one-shot HSE06 on r2SCAN+rVV10 orbitals and geometries gives a freestanding (001)-oriented HfO2 thin film 12 cation layers thick, cut from the ferroelectric orthorhombic Pca2_1 phase (polar axis c, with 2 H2O taken up on each face and 1 × (H⁺ taken off on the positive face and H⁺ added on the negative face) per 26 Å² cell) (remark: this method missed its lab check; sensitive to the arrangement of H; the k-mesh can miss a band edge) a bulk-referenced IP on the positive side of the polarization of 7.10 eV and a bulk-referenced IP on the negative side of the polarization of 5.79 eV. r2SCAN+rVV10 predicts that a freestanding (111)-oriented Hf0.5Zr0.5O2 thin film 5 cation layers thick, cut from the ferroelectric orthorhombic Pca2_1 phase (polar axis c, Hf and Zr in alternate planes, at -3% biaxial strain, bare, faces named by its polarization as cut) (remark: not checked against measurements; the film left that phase as it relaxed, and what it became depends on the search; the k-mesh can miss a band edge) has an IP of the P+ surface of 7.45 eV, an ionisation energy at the polarisation's negative face of 7.07 eV, a P+ surface electron affinity of 3.06 eV, an electron affinity χ of the negatively poled surface of 2.69 eV and a theoretical bandgap energy (counting any surface states) of 4.39 eV. HSE06 on r2SCAN+rVV10 geometries gives a free-standing (100) film of 6 cation layers cut from monoclinic (P21/c) ZrO2 (with 1 NH3 taken up on each face per 28 Å² cell) (remark: this method missed its lab check; sensitive to the arrangement of H; the k-mesh can miss a band edge) a bulk-referenced ionization potential (average of the two surfaces) of 6.55 eV.